Computed values

Ir(111) with a quarter monolayer of O adsorbed at fcc hollows in a (2×2) pattern, C atom (in C4H10AlO; bonded to H, O and 2 C) of reacted AlMe2(OiPr) (split into C4H10AlO (on Ir and O) and CH3 (on O)), coverage 0.98 × 10¹⁴ cm⁻²
functional: r2SCAN ΔSCF on r2SCAN+rVV10 geometries
remark: not checked against measurements; other products may be lower
core-level C 1s binding-energy shift (relative to C bonded to H, O and 2 C in gaseous AlMe2(OiPr), after adding the adsorbate-free surface's work function): -0.26 eV
initial-state part of the C 1s shift (relative to C bonded to H, O and 2 C in gaseous AlMe2(OiPr), after adding the adsorbate-free surface's work function): 1.73 eV
final-state (screening) part of the C 1s shift (relative to C bonded to H, O and 2 C in gaseous AlMe2(OiPr), after adding the adsorbate-free surface's work function): -1.99 eV

rhombohedral GeTe, boron replacing tellurium (B_Te), under the most favourable growth conditions for the dopant, Δμ_B = -0.02 eV and Δμ_Te = -0.08 eV relative to the elemental phases
functional: r2SCAN+rVV10 with HSE06 band edges + a hydrogenic model with r2SCAN's band mass
remark: not checked against measurements
formation energy with Fermi level at valence band top (charge 0): 3.31 eV
formation energy with Fermi level at valence band top (charge -1): 3.31 eV
formation energy with Fermi level at valence band top (charge -2): 3.31 eV

amorphous In-Ga-Zn-O (In:Ga:Zn = 3:1:2), In atom (with a share of the trapped electrons; neighbours O at 2.17, 2.19 and 2.24 Å; nearest metal Zn at 3.09 Å; 2.58 Å from the defect) at interstitial H (charge -1; as a hydroxyl; nearest metals Ga at 2.4 Å, In at 2.6 Å, In at 2.7 Å, Zn at 3.3 Å and In at 3.6 Å)
functional: r²SCAN
remark: such values missed their lab check, which had only other elements; a learned potential made the glass; it may ionize in a larger cell; metals trap two of the electrons, and in HSE06 such forms are almost never as stable as charge +1
quadrupole coupling C_Q of ¹¹⁵In: -223 MHz
field-gradient asymmetry η: 0.61

AlHMe2 adsorbed on amorphous SiO2 with 4.1 OH per nm², coverage 0.69 per nm², reacted: split into AlC2H6 (on O) and H (on Si), 1 Al-H bond opened
functional: r2SCAN+rVV10
remark: this method missed its lab check; one small patch, and a learned potential made the glass; counts from the monomer, though the vapour can be largely dimers; the surface is metastable, as it has a lower form; other products may be lower
reactive adsorption energy from the gas (negative if exothermic): -2.16 eV

AlMe2Cl adsorbed on hydroxylated α-Al2O3(0001), with 5.1 terminal OH and 5.1 bridging OH per nm², coverage 0.73 per nm², intact
functional: rev-vdW-DF2//r2SCAN+rVV10
remark: not checked against measurements; counts from the monomer, though the vapour can be largely dimers
adsorption energy (negative if bound): -1.64 eV

gas-phase oxygen transfer MoO2(acac)2 + CO → MoO(acac)2 + CO2, acac: acetylacetonate
functional: PBE0-D3(BJ)//ωB97X-D3(BJ)
remark: the same calculation in ωB97M-V missed its lab check on transition metals' reaction enthalpies
reaction enthalpy at 298 K: -40.8 kJ/mol

beta-Si3N4 (P63/m), C on Si's site next to C on Si's site, charge -1, spin 1/2, about C1 symmetry, nucleus: Si with 4 N at 1.63 to 1.80 Å, 2.98 Å from the atom with the most spin
functional: r2SCAN on HSE06 geometries
remark: this charge is never the stable one
net spin on the atom (in its Voronoi cell): 0.014 electrons

clean Ru(0001) surface, reaction Ru(cymene)(chd) → Ru(cymene)* + chd* (Ru(cymene)(chd) = (1,3-cyclohexadiene)(p-cymene)ruthenium) at a full inhibitor layer of acetylacetone (enol) (bound by Hacac → C5H7O2* + ½ H2; 2.5 per nm²), A = 1.57 nm² per cell
functional: optB88-vdW//r2SCAN+rVV10
remark: not checked against measurements; from a constrained structure, not a true saddle; its electronic state is in doubt; the inhibitors move aside, over an unknown barrier
transition-state energy (relative to the separated reactants): 2.51 eV
activation barrier (from the adsorbed state): 3.74 eV
shift of the transition-state energy by the inhibitor (inhibited less uninhibited surface, each at its best site): 4.57 eV

fluorinated β-phase Ga2O3(010) with 11.6 F per square nanometre, ligand transfer F* + AlCl(CH3)2 → CH3* + AlFCl(CH3), which hands CH3 to a top Ga atom (originally bonded to 3 F and 2 O; already with 1 CH3 in place of as many F), surface area of 1.37 nm² per cell
functional: r2SCAN+rVV10
remark: not checked against measurements; includes a rearrangement after desorption; the ligand ends on another atom; the surface is metastable, as it has a lower form
desorption energy of the gaseous product: -0.48 eV

monoclinic ZrO2, carbon replacing oxygen adjacent to nitrogen replacing oxygen (C_O–N_O), charge +1, on the O site with 3 Zr at 2.05 to 2.16 Å, atom: N with 1 C at 1.28 Å and 3 Zr at 2.15 to 2.68 Å, part of the defect
functional: PBEsol ΔSCF on r2SCAN geometries
remark: such values missed their lab check
core-level N 1s binding-energy shift (relative to N on O's site at charge -1): 2.35 eV

the reaction N2H4* → 2 NH2* on Cu(111)
functional: RPBE//rev-vdW-DF2
remark: not checked against measurements
reaction energy (each species adsorbed separately): -0.66 eV

amorphous In-Ga-Zn-O (In:Ga:Zn = 4:1:1), Ga atom (neighbours O at 1.85, 1.89, 1.90, 1.91 and 2.13 Å; nearest metal Ga at 2.88 Å), quenched sample no. 4, free of defects
functional: r²SCAN
remark: not checked against measurements; a learned potential made the glass
initial-state Ga 1s binding-energy shift (relative to its element's mean in the defect-free film): -0.02 eV

OH-terminated amorphous InGaZnO4 (6.9 OH nm⁻²), C atom (in CH3Ga; bonded to 3 H and Ga) of the adsorbed product of the step O-H* + O-GaMe2* → (O)2GaMe* + CH4 (earlier: GaMe3 binds at O-H and loses Me as CH4), coverage 0.86 × 10¹⁴ cm⁻²
functional: r2SCAN+rVV10
remark: one small patch, and a learned potential made the glass; the surface is metastable, as it has a lower form; the product may have lower forms
bond length C-H: 1.09 Å
bond length C-Ga: 1.93 Å
height above the adsorbate-free surface's top heavy atom: 2.6 Å

[Co(NH3)2(H2O)4]²⁺(aq) ⇌ [Co(NH3)2(OH)(H2O)3]⁺(aq) + H⁺(aq)
functional: LC-ωPBE-D3(BJ)/SMD//B3LYP-D4 with no outer waters and a literature proton hydration energy
remark: the same calculation in ωB97M-V/SMD missed its lab check; the method's mean absolute error on like measurements is 4.1 log units
pKa at 25 °C: 12.3

anatase TiO2 with 2 Hf for Ti in 8 formula units, one quasi-random cell, stress-free
functional: PBEsol
remark: the same calculation in r2SCAN+rVV10 missed its lab check; these methods wrongly put other TiO2 phases below rutile
energy relative to the rutile phase: -64.5 meV per formula unit

oxygen interstitial (O_i) in amorphous Ga-Zn oxide with Ga:Zn = 1:5, at a site where it rests at charge 0 as a peroxide ion, with O bonded to Ga at 1.93 Å, Zn at 2.03 Å, Zn at 2.18 Å, and O bonded to Zn at 2.07 Å, Ga at 2.25 Å, Fermi level at the conduction band minimum, against ½O2
functional: HSE06
remark: a learned potential made the glass; not checked against measurements, and a related check on crystals missed; one site in one model
formation energy (charge 0): 1.13 eV
formation energy (charge -2): -1.32 eV

Ti-alloyed polar Pca2₁ Hf0.5Zr0.5O2 with Ti on 3.12% of cation sites, zero pressure, one Zr16Hf15TiO64 SQS
functional: PBEsol
remark: not checked against measurements
mean optical permittivity: 5.41

amorphous In-Ga-Zn-O (In:Ga:Zn = 3:1:1), O atom (of a hydroxyl; neighbours Ga at 1.88 Å (which has 4 O), In at 2.36 Å (5 O); H at 0.993 Å; 0.99 Å from the defect) at an O vacancy holding two H (charge +2; as one H on metal and a hydroxyl; the missing O was bonded to 3 In and 1 Ga; nearest metals Ga at 1.7 Å, In at 2.3 Å, In at 2.6 Å, In at 2.9 Å and In at 3.3 Å)
functional: LAK on r2SCAN geometries
remark: such values missed their lab check; a learned potential made the glass
quadrupole coupling C_Q of ¹⁷O: 5.97 MHz
field-gradient asymmetry η: 0.48

CF2(ads) on bare monoclinic-phase HfO2(-111), molecular adsorption, coverage 0.76 nm⁻²
functional: r2SCAN+rVV10
remark: not checked against measurements; at best metastable, as a reacted form is lower in r2SCAN+rVV10
adsorption energy (negative if bound): -1.99 eV

a-WO3 (4.1 OH/nm², model of W native oxide) vs. a-SiO2 (4.1 OH/nm²), initial uptake of tricarbonyl(trimethylenemethane)ruthenium after the inhibitor (dimethylamino)trimethylsilane (100 Pa; a layer with a one-molecule gap in each cell wherever it stays), partial pressure of the precursor: 10 Pa
functional: transition-state theory on r2SCAN+rVV10 (no better than guessing on published processes)
remark: this method missed its lab check on sticking probabilities; first steps on ideal surfaces, not a film's selectivity; one patch of a glass that a learned potential made; the reference surface relaxed to a lower form; the slab has a lower form; this approach missed its lab check on selectivity; uptake on SiO2 is rough; uptake on oxidised W is rough
log10 of the uptake rate on oxidised W over that on SiO2 (150 °C): 1.6

TiN (100), bare, reaction RuCp2 → C10H9Ru* + H* (by C-H scission, with the H going to the surface's N; RuCp2 = bis(cyclopentadienyl)ruthenium) at a full inhibitor layer of aniline (bound by aniline → C6H6N* + ½ H2; 4.5 per nm²), 1.78 nm² slab cell, gas phase at 10 Pa
functional: transition-state theory on rev-vdW-DF2//r2SCAN+rVV10
remark: not checked against measurements; from a constrained structure, not a true saddle; its electronic state is in doubt; with estimated vibrations
log10 of the rate constant of the reaction from the adsorbed state in s⁻¹ (250 °C): -33.1

gaseous Ga(guan)3, guan: N,N'-diisopropyl-2-dimethylamidoguanidinato
functional: PBE0-D3(BJ)
dipole moment: 0.37 D
HOMO energy: -5.37 eV
calculated HOMO-LUMO gap: 5.13 eV
zero-point energy: 2290.2 kJ/mol
standard entropy at 298 K: 1079 J/(mol K)
harmonic wavenumber of the strongest infrared band: 1583 cm-1

zinc-blende GaAs (F-43m), Bi on As's site, neutral, 1e20 defects/cm³
functional: PBEsol (partly with r2SCAN force constants) + T-matrix and Boltzmann transport
remark: the same calculation in r2SCAN missed its lab check
mean phonon-defect scattering rate (0.5 THz): 0.066 ns⁻¹
mean phonon-defect scattering rate (1 THz): 2.8 ns⁻¹
mean phonon-defect scattering rate (1.5 THz): 140 ns⁻¹
mean phonon-defect scattering rate (2 THz): 48 ns⁻¹
mean phonon-defect scattering rate (3 THz): 41 ns⁻¹
mean phonon-defect scattering rate (4 THz): 16 ns⁻¹

amorphous In-Ga-Zn oxide (In:Ga:Zn = 1:1:2), O atom (neighbours Zn at 1.91 Å (which has 4 O), Zn at 1.92 Å (5 O), In at 2.14 Å (6 O)), defect-free, quenched sample 4, 1 eV broadening, energy scale calibrated to ZnO's measured peak
functional: r2SCAN with half a core hole
remark: not checked against measurements; a learned potential made the glass
peak cross-section of the O K-edge absorption (1st of 2 peaks): 1.14 Mb
peak cross-section of the O K-edge absorption (2nd of 2 peaks): 0.79 Mb

gaseous Pt(O2CH)2, name: bis(formato)platinum
functional: ωB97M-V//ωB97X-D3(BJ)
ground-state spin multiplicity: 1

reaction TiCpCl3(g) + 2 SiCl4(g) + 8 H2(g) → TiSi2(s) + 5/2 C2H4(g) + 11 HCl(g)
functional: RPBE//rev-vdW-DF2
remark: this method missed its lab check, putting depositions too far uphill
electronic reaction energy: 7.90 eV
reaction free energy with each gas at 1 bar (200 °C): 5.87 eV
reaction free energy with each gas at 1 bar (300 °C): 5.38 eV
reaction free energy with each gas at 1 bar (400 °C): 4.91 eV

dissociative (e,2e) reaction of gas-phase W(CF3)F5 leading to atomic F and rearranged W(CF3)F4⁺
functional: ωB97M-V//ωB97X-D3(BJ)
remark: not checked against measurements
thermochemical threshold energy at 0 K: 13.39 eV

Be/Zr co-substituted wurtzite GaN with cation-site fractions of 8.33% Be and 8.33% Zr, zero pressure, one Ga40Be4Zr4N48 SQS
functional: r2SCAN+rVV10
density: 5.894 g/cm³
effective polar phonon frequency (perpendicular to c): 542 cm-1
effective polar phonon frequency (along c): 491 cm-1

reaction WH2Cp2* → WH2(cyclo[CCHCHCHCH])(Cp)* + H* on W(110)
functional: RPBE//rev-vdW-DF2
remark: this method puts whole depositions too far uphill
reaction energy (each species adsorbed separately): -0.84 eV

reaction RhCl(PF3)2* + Si* → Rh(PF3)2* + SiCl* on Si-terminated MnP-type RhSi(011) (axes b < a < c)
functional: r2SCAN+rVV10//rev-vdW-DF2
remark: the same calculation in rev-vdW-DF2 missed its lab check; a lower minimum lies just before the saddle
activation barrier from the separately adsorbed reactants: 0.47 eV

amorphous In-Ga-Zn-O (In:Ga:Zn = 1:3:2), O atom (bonded to 1 In, 1 Ga and 1 Zn; 3.87 Å from the defect) at interstitial H (charge -1; as a hydroxyl; nearest metals Ga at 2.3 Å, Zn at 2.6 Å, Ga at 2.7 Å, Zn at 2.9 Å and Zn at 3.3 Å)
functional: HSE06 on r2SCAN geometries
remark: such values missed their lab check; a learned potential made the glass; metals trap two of the electrons, and in HSE06 such forms are almost never as stable as charge +1
quadrupole coupling C_Q of ¹⁷O: 5.62 MHz

gas-phase metathesis Ni(C3H5)(C5H5) + Si2H6 → NiH(C5H5) + CH2CHCH2SiH2SiH3
functional: transition-state theory with Eckart tunneling on ωB97M-V//ωB97X-D3(BJ)
remark: not checked against measurements; part of the path wasn't followed, so the barrier may be higher; needs a change of spin, so may be far slower
log10 of the rate constant in cm³ molecule⁻¹ s⁻¹ (100 °C, singlet path, high-pressure limit): -27.3
log10 of the rate constant in cm³ molecule⁻¹ s⁻¹ (200 °C, singlet path, high-pressure limit): -24.6
log10 of the rate constant in cm³ molecule⁻¹ s⁻¹ (300 °C, singlet path, high-pressure limit): -22.8
log10 of the rate constant in cm³ molecule⁻¹ s⁻¹ (400 °C, singlet path, high-pressure limit): -21.5